Computed values

According to r²SCAN, the (1 1 0) surface plane of manganese iron nitride MnFe3N4 (I-42m) has a surface energy per unit area of 1.54 J/m2.

At the r²SCAN+U+rVV10 level, Ni16O15(OH)2 (P-3m1) shows a calculated energy band gap of 3.46 eV.

Experiment gives SrF2 (Fm-3m) an ionisation energy of 10.96 eV (printed as work function, counted from valence band top). At the r²SCAN level, the strontium fluoride (1 0 1) surface (P4/nmm) shows a VBM depth below vacuum of 7.94 eV.

According to r²SCAN, Ba2MgC6O6N6 (R-3) has an E_form of -1.32 eV atom⁻¹.

At the HSE level, the zinc aluminum tin arsenide ZnAl2SnAs4 (I-42m) shows a calculated E_g^dir of 1.62 eV.

According to r²SCAN, NaAg2Fe5S9 (P21) has an E_form of -0.56 eV atom⁻¹.

At the r²SCAN level, Ag4CdFe2HfO8 (C2/m) shows a net magnetic moment μ of 0.00 μ_B/atom.

According to r²SCAN+rVV10, Y4As2Se3 (C2/m) has a mean atomic volume of 26.9 Å³ per atom.

According to r²SCAN, Au5BO4 (P-42m) has a mean atomic volume of 14.8 Å³ per atom.

At the r²SCAN level, the zirconium titanium niobium nitride ZrTi2Nb2N5 (P-6m2) (remark: the magnetic order is undecided) shows a maximum local magnetic moment of 0.24 μ_B, a μ_0M of 0.08 T, a magnitude of the spin polarisation P at the Fermi energy of 52 % and an energy by which FM order is favored over the best competing order of 0.0 meV per magnetic atom.

At the r²SCAN level, the Sr-Mo-Al compound Sr3Mo2Al3 (Pmm2) shows an E_form of -0.17 eV atom⁻¹.

At the r²SCAN+U level, the zinc manganese oxide Zn3MnO4 (P3m1) shows a maximum local magnetic moment of 3.96 μ_B, a μ_0M of 0.00 T and an energy by which FM order is favored over the best competing order of -125 meV per magnetic atom.